Compound; System; Theory; Remark; Result
N on O's site in amorphous InGaZnO4; at an O site originally bonded to In at 2.05 Å, In at 2.06 Å, In at 2.12 Å; r²SCAN; "a learned potential made the glass; not checked against measurements, and a related check on crystals missed; a single hole may be bound too weakly; one site in one model; includes a lasting rearrangement of the glass"; effective correlation energy U_eff 0.81 eV
self-trapped-hole peroxide center with net charge +2 in amorphous Ga-Zn mixed oxide ([Ga]:[Zn] = 5:1); on atoms within a few angstroms of one oxygen site at the valence band top, originally bonded to gallium at 1.83 and 1.84 Å and zinc at 2.01 Å; HSE06 (relaxed in HSE06); "a learned potential made the glass; not checked against measurements, and a related check on crystals missed; one site in one model; a lower form of another sort isn't counted"; effective correlation energy U_eff -1.21 eV
interstitial oxygen in amorphous indium zinc oxide (In:Zn = 1:1); incorporated as peroxide when the defect charge is 0, one O forming bonds of 2.16 and 2.16 Å to In, the other of 2.01 Å to Zn and 2.23 Å to In; r²SCAN; "a learned potential made the glass; not checked against measurements, and a related check on crystals missed; a single hole may be bound too weakly; one site in one model"; effective correlation energy U_eff -0.30 eV
an interstitial O2 molecule in amorphous In2O3; at a site beside a void where it rests at charge 0 as a triplet O2 molecule, with O bonded to no metal, and O bonded to In at 2.62 Å; HSE; "a learned potential made the glass; not checked against measurements, and a related check on crystals missed; one site in one model"; effective correlation energy U_eff -0.53 eV
Si vacancy near the SiO2/Si0.75Ge0.25(110) interface (Si0.75Ge0.25 strained to Si); d_int = 4.5 Å in Si0.75Ge0.25 (interface #2), 1NN shell: 1 Ge, 3 Si; HISS; "one site in one model; a broken-symmetry spin state; the same calculation in HSE06 missed its lab check"; effective U for charge state 0 0.85 eV
a-InGaZnO (In:Ga:Zn = 1:1:4) with one O atom replaced by N; at an O site with original bond lengths of 1.85 and 1.85 Å (Ga–O) and 1.92 Å (Zn–O); r²SCAN; "a learned potential made the glass; not checked against measurements, and a related check on crystals missed; a single hole may be bound too weakly; one site in one model"; effective correlation energy U_eff 0.46 eV
missing O atom near the interface of SiO2 with 4H-SiC(11-20); 4.0 Å from interface 2 in a-SiO2, coordinated by 2 Si; r²SCAN; "one site in one model; not converged with the cell's size; the same calculation in HSE06 missed its lab check"; effective U for charge state +1 -0.63 eV
N-doped amorphous In-Zn-O (one N_O, In:Zn = 1:3); O site originally coordinated by four Zn atoms at 1.92, 1.96, 1.99 and 2.02 Å; HSE; "a learned potential made the glass; not checked against measurements, and a related check on crystals missed; a single hole may be bound too weakly; one site in one model"; effective correlation energy U_eff -0.22 eV
N on O's site in amorphous Ga-Zn oxide (Ga:Zn = 1:5); at an O site originally bonded to Zn at 1.88 Å, Zn at 1.90 Å, Ga at 1.98 Å; HSE; "a learned potential made the glass; not checked against measurements, and a related check on crystals missed; a single hole may be bound too weakly; one site in one model; includes a lasting rearrangement of the glass"; effective correlation energy U_eff -0.29 eV
molecular O2 interstitial defect in amorphous GaZnO (Ga/Zn = 2/1); next to a void, where at charge 0 it settles as molecular O2 in the triplet state, one O lacking metal bonds and the other forming a 2.49 Å bond to Zn; DD-PBE0; "a learned potential made the glass; not checked against measurements, and a related check on crystals missed; one site in one model"; effective correlation energy U_eff 0.22 eV
N vacancy near the Si3N4/Al0.25Ga0.75N interface, polar faces of Al0.25Ga0.75N; 3.7 Å inside the a-Si3N4 layer, measured from interface 2 with the N-face (000-1) of Al0.25Ga0.75N, site bonded to 3 Si atoms; r²SCAN; "one site in one model; includes a wider rearrangement of the stack; the carrier is trapped on other atoms nearby; not converged with the cell's size; the same calculation in HSE06 missed its lab check"; "effective U for charge state +1 1.07 eV; effective U for charge state 0 0.44 eV"
V_N near the Al2O3/GaN(0001) interface; d = 0.9 Å from interface 2 into GaN, (000-1) N-face of GaN abutting Al2O3, NN: 1 Al + 3 Ga; HSE; "one site in one model; this method missed its lab check"; "effective U for charge state +1 2.69 eV; effective U for charge state 0 0.43 eV"
N-doped amorphous In-Zn-O (one N_O, In:Zn = 5:1); O site originally coordinated by three In atoms at 2.09, 2.10 and 2.16 Å; HISS; "a learned potential made the glass; not checked against measurements, and a related check on crystals missed; a single hole may be bound too weakly; one site in one model; may include the glass's own relaxation"; effective correlation energy U_eff -1.03 eV
interstitial oxygen in amorphous gallium zinc oxide (Ga:Zn = 1:1); peroxide-type site, coordination in charge state 0: O_a (Ga 1.91 Å, Zn 2.00 Å), O_b (Ga 1.89 Å, Zn 2.32 Å); r²SCAN; "a learned potential made the glass; not checked against measurements, and a related check on crystals missed; a single hole may be bound too weakly; one site in one model; a lower form of another sort isn't counted"; effective correlation energy U_eff -0.73 eV
a-InGaZnO (In:Ga:Zn = 1:4:1) with one O atom replaced by N; O site originally coordinated by three Ga atoms at 1.83, 1.92 and 2.15 Å; HSE; "a learned potential made the glass; not checked against measurements, and a related check on crystals missed; a single hole may be bound too weakly; one site in one model; includes a lasting rearrangement of the glass"; effective correlation energy U_eff -0.42 eV
a-InGaZnO (In:Ga:Zn = 2:1:2) with one O atom replaced by N; first shell of the O site before the defect is introduced: Ga at 1.90 Å, In at 2.04 and 2.11 Å; HISS; "a learned potential made the glass; not checked against measurements, and a related check on crystals missed; a single hole may be bound too weakly; one site in one model"; effective correlation energy U_eff -0.45 eV
near-interfacial V_O in an amorphous HfO2/Al2O3 bilayer, both layers amorphous; at a depth of 0.5 Å in amorphous HfO2 from interface 2, with 1 Al and 3 Hf nearest neighbors; r²SCAN; "one site in one model; not converged with the cell's size; the same calculation in HSE06 missed its lab check"; effective U for charge state -1 -0.77 eV
oxygen interstitial close to the amorphous Al2O3/amorphous InGaZnO4 interface; 3.9 Å into the amorphous InGaZnO4 from interface 1, bonded to 1 Ga + 2 O at charge +2, bonded to 1 Ga + 2 In at charge -2; r²SCAN; "one site in one model; the same calculation in HSE06 missed its lab check"; effective U for charge state -1 0.11 eV
interstitial H near the interface of SiO2 on GaN(1-100); 5.7 Å into the GaN from interface 1, bonded to 1 Ga + 1 N at charge +1, bonded to 3 Ga at charge -1; TASK; "one site in one model; the H stays a proton, with its electrons on the stack's own atoms; the same calculation in HSE06 missed its lab check"; effective U for charge state 0 -1.39 eV
near-interfacial V_O in an amorphous HfO2/In2O3 bilayer, both layers amorphous; 6.5 Å from interface 2 in a-In2O3, coordinated by 4 In; TASK; "one site in one model; not converged with the cell's size; a lower structure may be missing; the same calculation in HSE06 missed its lab check"; effective U for charge state +1 -1.52 eV
interstitial oxygen in amorphous indium gallium oxide (In:Ga = 1:2); site-averaged value; HSE06 (relaxed in HSE06); "a learned potential made the glass; not checked against measurements, and a related check on crystals missed"; effective correlation energy U_eff -0.71 eV
near-interfacial V_O in model 2 of an amorphous SiO2/InGaZnO4 bilayer, both layers amorphous; at a depth of 3.2 Å in amorphous InGaZnO4 from interface 1, with 2 Ga and 1 Zn nearest neighbors; HISS; "one site in one model; a nearby site is lower; a lower state of another sort isn't counted; not converged with the cell's size; a lower structure may be missing; the same calculation in HSE06 missed its lab check"; effective U for charge state +1 -0.18 eV
interstitial molecular O2 in amorphous In-Ga-Zn-O with In:Ga:Zn of 2:1:3; at a site beside a void where it rests at charge 0 as a triplet O2 molecule, with O bonded to Zn at 2.32 Å, and O bonded to Zn at 2.35 Å; HISS; "a learned potential made the glass; not checked against measurements, and a related check on crystals missed; one site in one model; includes a lasting rearrangement of the glass"; effective correlation energy U_eff 0.12 eV
interstitial O in amorphous In-Ga-Zn oxide (In:Ga:Zn = 4:1:1); at a site where it rests at charge 0 as a peroxide ion, with O bonded to Ga at 1.94 Å, Zn at 2.11 Å, In at 2.47 Å, and O bonded to In at 2.25 Å, In at 2.29 Å; DD-PBE0; "a learned potential made the glass; not checked against measurements, and a related check on crystals missed; a single hole may be bound too weakly; one site in one model"; effective correlation energy U_eff 0.22 eV